First-principles data

Calculations on the reaction Cu(hfac)(cod)* → Cu(hfac)* + cod* on Al-terminated θ-CuAl2(001) precovered with 1.6 CH3CH(CH2)CH3 per nm² (1.83 nm² cell, cod: 1,5-cyclooctadiene, hfac: hexafluoroacetylacetonate) with optB88-vdW//rev-vdW-DF2 (remark: the same calculation in rev-vdW-DF2 missed its lab check on clean surfaces' barriers; the layer has a lower arrangement that the search missed; the saddle has no imaginary mode on a rigid slab; the surface itself rearranges; the layer rearranges into a lower form than its reference; the clean surface's value is doubtful; further bonds break past the saddle) yield an energy of the transition state less that on the clean surface, both relative to the gas of -0.13 eV.
Calculations on gaseous InI2 (name: indium diiodide) with binary-encounter-Bethe (BEB) theory on Hartree-Fock orbitals with an ωB97M-V threshold (remark: this method missed its lab check) yield a peak total electron-impact ionization cross section of 14.5 Å².
Calculations on aqueous-phase [Pt(CH₂N₅)(OH)(H₂O)₂] (square planar, singlet, ligand bound by 1 ring N; ligand, in any protonation state: 5-aminotetrazolate) with ωB97M-V/SMD//B3LYP-D4 with 12 explicit outer waters yield a total intrinsic atomic orbital charge on the outer waters of 0.05 e.
Calculations on an O atom (bonded to 1 In, 1 Ga and 1 Zn; 2.99 Å from the defect) at an O vacancy with one H 2.7 Å away (charge -1; as H on metal; the missing O was bonded to 1 Ga and 2 Zn; the metals nearest to the vacant site are Ga at 1.4 Å, Zn at 1.8 Å, Ga at 2.9 Å, Zn at 3.4 Å and Ga at 3.7 Å) in amorphous InGaZnO4 of low density (5.53 g/cm³) with HSE06 on r2SCAN geometries (remark: such values missed their lab check; a learned potential made the glass; metals trap two of the electrons, and in HSE06 such forms are almost never as stable as charge +1) yield a quadrupole coupling C_Q of ¹⁷O of 4.77 MHz.
Calculations on Si–Si oxidation in SiF₃–Si(OH)₃ (Si cluster model) by CH3COOOH(aq) (3 further explicit waters, etchant at 1 mol/L, multistep oxidation) with ωB97M-V/C-PCM//B3LYP-D4 (remark: this method missed its lab check) yield a Gibbs energy of the reactant complex relative to the separated reactants (25 °C) of 9.4 kJ/mol, a Gibbs energy of the first transition state relative to the separated reactants (Si-O forms and H transfer, 25 °C) of 33.7 kJ/mol, a Gibbs energy of the intermediate relative to the separated reactants (adduct, 25 °C) of 20.1 kJ/mol, a Gibbs energy of the second transition state relative to the separated reactants (Si-O forms, Si-Si breaks, O-O breaks and H transfer, 25 °C) of 44.5 kJ/mol and a Gibbs energy of the product complex relative to the separated reactants (25 °C) of -570.2 kJ/mol.
With PBE0-D3(BJ)//ωB97X-D3(BJ), we obtain for Ir(EtCp)(CO)2 + NH₂ → Ir(cyclo[C(CH₂CH₂)CHCHCHCH])(CO)₂ + NH₃ (gas-phase abstraction) (remark: the same calculation in ωB97M-V missed its lab check on transition metals' reaction enthalpies) a reaction enthalpy at 298 K of -25.3 kJ/mol.
Calculations on the reaction chd* → cyclo[CH2CHCHCHCHCH]* + H* on Ru(0001) precovered with 1.3 dmpd per nm² (1.59 nm² cell, chd: 1,3-cyclohexadiene, dmpd: 2,4-dimethylpentadienyl) with RPBE//rev-vdW-DF2 (remark: any barrier to entering the layer is left out) yield an energy of the transition state relative to the gas-phase reactant of 0.00 eV.
With rev-vdW-DF2, we obtain for an ordered monolayer of the alcohol C4H10O (R-OH → RO* + H*, R = butyl, H* on a surface anion) on bare tetragonal SrTiO3(001), TiO2-ended (3.3 molecules per nm², 1 per cell) (remark: this kind of calculation missed its lab check; such changes were mostly too negative) a change in work function on coating (the step in the vacuum level, with no band bending) of -0.70 eV.
With r2SCAN meta-GGA, we obtain for a Ru interstitial in α-gallium nitride (charge 0) (remark: such values missed their lab check, which had only other elements; the ground state's spin is unsure) an initial-state Ga 2p binding-energy shift from the perfect crystal (mean over 2 atoms 2.2 Å from the defect's centre) of 0.18 eV, an initial-state Ga 2p binding-energy shift from the perfect crystal (one atom 2.5 Å from the defect's centre) of -0.21 eV, an initial-state Ga 2p binding-energy shift from the perfect crystal (one atom 2.6 Å from the defect's centre) of 0.09 eV, an initial-state Ga 2p binding-energy shift from the perfect crystal (mean over 2 atoms 2.7 Å from the defect's centre) of -0.08 eV, an initial-state Ga 2p binding-energy shift from the perfect crystal (one atom 3.5 Å from the defect's centre) of -0.23 eV and an initial-state Ga 2p binding-energy shift from the perfect crystal (one atom 3.7 Å from the defect's centre) of 0.17 eV.
Calculations on CH adlayer on the Rh(100) surface (1.16 nm² cell) with r2SCAN+rVV10//rev-vdW-DF2 yield a mean formation energy per adsorbate (0.9 per nm², against CH4(g) and H2(g)) of 0.29 eV, a mean formation energy per adsorbate (3.4 per nm², against CH4(g) and H2(g)) of 0.28 eV, a mean formation energy per adsorbate (5.2 per nm², against CH4(g) and H2(g)) of 0.32 eV, a mean formation energy per adsorbate (6.9 per nm², against CH4(g) and H2(g)) of 0.36 eV, a mean formation energy per adsorbate (7.7 per nm², against CH4(g) and H2(g)) of 0.48 eV and a mean formation energy per adsorbate (8.6 per nm², against CH4(g) and H2(g)) of 0.58 eV.
Calculations on the gas-phase addition Mo((CH3)3CN)2Cl2 + N2H4 → Mo((CH3)3CNH)((CH3)3CN)(NH2NH)Cl2 with PW6B95-D3(BJ)//ωB97X-D3(BJ) (remark: not checked against measurements) yield a reaction enthalpy at 298 K of -65.7 kJ/mol.
Calculations on the reaction Al(N(CH3)2)2(Cp)* → Al(N(CH3)2)(Cp)* + N(CH3)2* on Al-terminated Ni2Al3(10-11) with harmonic transition-state theory on RPBE//rev-vdW-DF2 (remark: an adsorbate's ring lies on the surface, and has nearly left its metal) yield a log10 of the forward rate constant in s⁻¹ (200 °C) of 5.1, a log10 of the forward rate constant in s⁻¹ (300 °C) of 6.7 and a log10 of the forward rate constant in s⁻¹ (400 °C) of 7.8.
Calculations on Ca migration by the vacancy mechanism in zinc-blende InP (space group F-43m) (path: the lowest for long-range travel, on In's site, paired with a vacancy of In, charge -4) with HSE06 hybrid DFT (remark: the pair may not be bound; a rival form or path lies close; the same calculation in r2SCAN missed its lab check) yield a migration volume (positive if pressure raises the barrier) of -4.9 Å³, a slope of the migration barrier with tensile biaxial strain in the (001) plane (minimum over orientations) of -39 meV/%, a slope of the migration barrier with tensile biaxial strain in the (001) plane (maximum over orientations) of 109 meV/%, a slope of the migration barrier with tensile strain under uniaxial stress along [110] (minimum over orientations) of -21 meV/% and a slope of the migration barrier with tensile strain under uniaxial stress along [110] (maximum over orientations) of 93 meV/%.
Calculations on the reaction Ni(CH3C(CH2)CH3)Cl* → NiCl* + CH3C(CH2)CH3* on Al-terminated NiAl(100) with harmonic transition-state theory on r2SCAN+rVV10//rev-vdW-DF2 (remark: the same calculation in rev-vdW-DF2 missed its lab check on barriers; a bond is so stretched that an adsorbate may be little more than its pieces; the barrier may be too low, as DFT didn't follow the whole path) yield a log10 of the forward rate constant in s⁻¹ (200 °C) of 6.4, a log10 of the forward rate constant in s⁻¹ (300 °C) of 7.6 and a log10 of the forward rate constant in s⁻¹ (400 °C) of 8.4.
Calculations on Al(CH3CH(CH2)CH3)2(N(CH3)2) adsorbed on Al-terminated D023-ZrAl3(110) with optB88-vdW//rev-vdW-DF2 (remark: the same calculation in rev-vdW-DF2 missed its lab check; some starts fell apart, so it may be short-lived) yield an adsorption energy (negative if bound) of -2.13 eV and a formation energy (against Al(s), CH4(g), NH3(g) and H2(g)) of 4.33 eV.
Calculations on the band of the C-C stretch of CH bonded to two C (mixed with the bend of CH bonded to two C; the 2nd highest in wavenumber of 3 such; one mode per cell) at the reacting site after the step O-H* + SiPh(OMe)3 → O-SiPh(OMe)2* + MeOH on hydroxylated α-Al₂O₃(0001) slab bearing 15.3 bridging OH per square nanometer of surface (1.4 nm² cell) with DFT (PBEsol) (remark: such values missed their lab check in r2SCAN+rVV10; the product may have lower forms) yield a harmonic wavenumber of 1287 cm-1.
With PBEsol ΔSCF on r2SCAN+rVV10 geometries, we obtain for a C atom (bonded to 3 H and N; one of 6 alike) of intact adsorbed HfCp(NMe2)3 on clean Cu(100) (coverage 0.99 per nm²) (remark: not checked against measurements) a core-level C 1s binding-energy shift (relative to C bonded to 3 H and N in gaseous HfCp(NMe2)3, after adding the adsorbate-free surface's work function) of -0.40 eV.
Calculations on the reaction RuO₄* → RuO₃* + O* on Ru/Si-terminated CsCl-type RuSi(110) precovered with 12.3 O per nm² (0.97 nm² cell) with harmonic transition-state theory on optB88-vdW//rev-vdW-DF2 (remark: the same calculation in rev-vdW-DF2 missed its lab check on clean surfaces' barriers; the layer has a lower arrangement that the search missed; the barrier may be too high, as the path starts above the reactants' lowest state; the surface itself rearranges; the layer rearranges into a higher form than its reference, and a lower one may exist; the search may have missed a lower arrangement of the layer; may include a further rebuilding of the surface; any barrier to entering the layer is left out; an earlier saddle may be higher; may be too fast, as any rise to the separated fragments isn't counted) yield a log10 of the reaction probability per collision from the gas (300 °C, if the layer doesn't block it) of 0.0.
Calculations on the H–F complex (Hᵢ–F_S) in molybdenite (molybdenum disulfide) (space group #194) (2H polytype, at the measured lattice, charge -1, Cs symmetry) with RPBE yield a mean distance from H to 2 Mo neighbours (for the defect's H) of 1.854 Å and a bond length F-H (at the defect) of 1.858 Å.
Calculations on the W–La complex (W_Hf–La_Hf) in ordered Hf₀.₅Zr₀.₅O₂ (space group #7) (an ordered alloy, in its lowest form at each charge) with DD-r2SCAN (remark: the supercell may bias an open shell's anisotropy; not checked against measurements) yield a lowest principal value of the elastic dipole (positive if it expands the crystal) (charge -1, Fermi level at the valence band top) of 13.6 eV, a middle principal value of the elastic dipole (positive if it expands the crystal) (charge -1, Fermi level at the valence band top) of 16.9 eV and a highest principal value of the elastic dipole (positive if it expands the crystal) (charge -1, Fermi level at the valence band top) of 23.1 eV.
With HSE06 hybrid DFT, we obtain for the Si–B complex (Si_C–B_C) in 4H-silicon carbide (space group #186) (in its lowest form at each charge) (remark: not checked against measurements) a lowest principal value of the elastic dipole (positive if it expands the crystal) (charge +1, Fermi level at the valence band top) of 3.1 eV, a middle principal value of the elastic dipole (positive if it expands the crystal) (charge +1, Fermi level at the valence band top) of 33.1 eV and a highest principal value of the elastic dipole (positive if it expands the crystal) (charge +1, Fermi level at the valence band top) of 36.8 eV.
With r2SCAN meta-GGA, we obtain for an O atom (bonded to 3 In; to 4 In without the defect; 3.10 Å from the defect) at interstitial H (charge -1; as H on metal; nearest metals In at 2.0 Å, In at 2.1 Å, In at 2.4 Å, In at 2.8 Å and In at 3.3 Å) in In₂O₃ with an amorphous structure (remark: not checked against measurements; a learned potential made the glass; usually not the lowest form at this charge; without the cell's charged background, about 0.2 eV higher per unit of positive charge; with the core hole its sign may differ) an initial-state O 1s binding-energy shift (relative to its element's mean in the defect-free film) of -0.17 eV and an initial-state O 1s binding-energy shift (relative to the same atom without the defect) of -0.24 eV.
Calculations on gaseous AuMe(PF3) (name: methyl(trifluorophosphine)gold) with CCSD(T)//ωB97X-D3(BJ) (remark: not checked against measurements) yield a vertical ionization energy of 9.62 eV, an adiabatic ionization energy of 9.12 eV, an adiabatic electron affinity of 0.38 eV and an anion vertical detachment energy of 3.10 eV.
Calculations on a Rh interstitial in β-silicon nitride (charge 0, spin 1/2, about C1 symmetry, nucleus: N with 3 Si at 1.75 Å and 1 Rh at 2.38 Å, 2.38 Å from the atom with the most spin) with r2SCAN on HSE06 geometries yield a quadrupole coupling eQVzz/h of ¹⁴N of -1.41 MHz and a net spin on the atom (in its Voronoi cell) of 0.025 electrons.